According to r2SCAN+U, monoclinic Ni2(PO4)F (C2/c) has a magnetization M of 0.00 Bohr magnetons per atom.
According to r2SCAN's bands fitted to HSE06's (with spin-orbit coupling), CaAl2Si2-type BaCd2As2 (temperature: 300, bands: hse06, doping: 19) has a band gap (+) or band overlap (−) of the band structure used, in HSE06 with SOC of 0.88 eV.
According to r2SCAN+rVV10, MgHg2CdS4 (I-42m) has a bulk modulus B of 62 GPa.
At the r2SCAN+U level, orthorhombic Al2VO4 (Imma) shows a computed minimum direct band gap of 1.96 eV.